{"compound": "Fe6Co", "space_group": "R-3m", "system": "(0001) surface, 11.3 Å film", "method": "BEEF-vdW", "net magnetic moment μ [μB/atom]": 2.42}
{"compound": "CoCs3H6", "space_group": "Fm-3m, #225", "system": "neutral Cs vacancy (V_Cs) (6-fold site), supercell size: 30 atoms", "method": "DFT (PBEsol)", "remark": "doubtful: two programs disagree under PBEsol", "net magnetic moment of the simulation cell (spin only) [Bohr magnetons]": 1}